DFT results

InGa3Se4 (indium gallium selenide) in P6_3mc
functional: r2SCAN+rVV10
net magnetization: 0.00 μB/atom